W adatom on freestanding monolayer 2H-WSe2 under 4% biaxial tensile strain / dielectric-dependent range-separated hybrid r²SCAN / equilibrium charge state at midgap: 0.00 e / upper limit of the stable charge-state range: 1 e / minimum stable charge state: 0.00 e
Si_Mo+V_S defect complex in free-standing 2H-MoS2 single layer / rev-vdW-DF2 / equilibrium charge state at midgap: 0.00 e